DFT results

compound  case  functional  remark  outward E_kin of CuF after escape (estimate for 5.423 eV recoil) [eV]
pristine Cu(111) after an uptake of 1.5 F atoms nm⁻²  recoil ejection of CuF from the surface, kick along the outward normal to the group CuF as a whole with ligands that it shared with its neighbours, which has 9 Cu-Cu and 2 F-Cu bonds to the surface and whose Cu lies 1.40 Å below the highest atom, 0.66 nm² cell at 0 K  r2SCAN molecular dynamics  not checked against measurements; may be off, as the trajectory didn't conserve energy well  0.29